Calculated properties

r2SCAN predicts that the (120) surface of CsRh3O6 (P-4) has a surface formation energy of 0.72 J/m².
r2SCAN+rVV10 gives LuBiS3(001) surface (C2/m, No. 12) a surface formation energy of 0.13 J/m².
r2SCAN+rVV10 predicts that the (110) surface of Os2HfSn (Fm-3m) has a surface formation energy of 2.61 J/m².
r2SCAN gives KCuAu4(100) surface (Cmmm, No. 65) a surface formation energy of 0.85 J/m².
r2SCAN+rVV10 predicts that LiIn2GaSb2Te2(001) surface (P-4m2, No. 115) has a surface formation energy of 0.39 J/m².
r2SCAN predicts that Zn9B2N8(100) surface (P213, No. 198) (remark: perhaps lowered by a distortion) has a surface formation energy of 1.10 J/m².
r2SCAN+rVV10 predicts that SiC2H4F4(100) surface (P-1, No. 2) has a surface formation energy of 0.09 J/m².
r2SCAN predicts that Sc2GeAs(10-14) surface (R-3m, No. 166) has a surface formation energy of 0.82 J/m².
r2SCAN gives the (10-1) surface of AgV2F7 (P-1) a surface formation energy of 0.70 J/m².
r2SCAN+rVV10 predicts that the (10-1) surface of Rh3Bi4 (C2/m) (remark: perhaps lowered by a distortion) has a surface formation energy of 0.95 J/m².
r2SCAN gives CaBe2As2(0001) surface (P-3m1, No. 164) a surface formation energy of 0.56 J/m².
r2SCAN gives TiMnCo(100) surface (Cmcm, No. 63) a surface formation energy of 2.29 J/m².
r2SCAN predicts that Ba2Ac3AsS4(001) surface (I4/mmm, No. 139) has a surface formation energy of 0.36 J/m².
r2SCAN predicts that the (110) surface of Gd2FeN3 (Immm) has a surface formation energy of 1.51 J/m².
r2SCAN gives the (11-21) surface of Ca18HfOsMo4O36 (P-3) a surface formation energy of 1.01 J/m².
r2SCAN predicts that the (0001) surface of Ba3Ca4H12BrCl (P-6) has a surface formation energy of 0.59 J/m².
r2SCAN+rVV10 predicts that the (211) surface of RhHg4 (Im-3m) has a surface formation energy of 0.92 J/m².
r2SCAN predicts that Sr2La3Ge3(11-21) surface (P63/mcm, No. 193) (remark: perhaps lowered by a distortion) has a surface formation energy of 0.80 J/m².
r2SCAN predicts that Mn2CoAs3(01-12) surface (R-3m, No. 166) has a surface formation energy of 0.93 J/m².
r2SCAN gives BeZnGe2As4(110) surface (I-4, No. 82) (remark: perhaps lowered by a distortion) a surface formation energy of 0.90 J/m².
r2SCAN+rVV10 predicts that CuIrTe4(101) surface (P2/m, No. 10) has a surface formation energy of 0.47 J/m².
r2SCAN predicts that the (311) surface of ZnAl2Se4 (Fd-3m) has a surface formation energy of 0.49 J/m².
r2SCAN predicts that Ni3OsAs4Se4(100) surface (P1, No. 1) (spin-unpolarized) has a surface formation energy of 0.54 J/m².
r2SCAN+U+rVV10 predicts that CuSe2O5(110) surface (C2/c, No. 15) has a surface formation energy of 0.35 J/m².